Simulation summary

Calculations on a (100)-oriented surface of Sc₄CNO₂ (I4/mmm) (6.7 Å film) with r2SCAN yield a D(E) averaged from about 0.2 eV below to about 0.2 eV above E_F of 0.210 states/eV per atom.